1. Ba₄BN₃H₂ [#166]: HSE06 magnetic moment 0.00 μB per atom
2. niobium oxyphosphate (NbO(PO₄)) [#85]: r²SCAN+rVV10 formation energy -2.73 eV per atom